First-principles data

When NdFe2Al intermetallic [Pmma, no. 51] is calculated with r2SCAN+DMFT at 600 K with a fixed double counting, paramagnetic, with an assumed rate for phonons, the electrical resistivity at 600 K from dynamical mean-field theory is 124 micro-ohm cm and the DMFT thermopower in the paramagnetic state at 600 K is -10 μV K⁻¹.
We ran vdW-DF-cx on Pr<sub>2</sub>GeAs [No. 63] and found that its ΔE<sub>f</sub> is -1.21 eV per atom.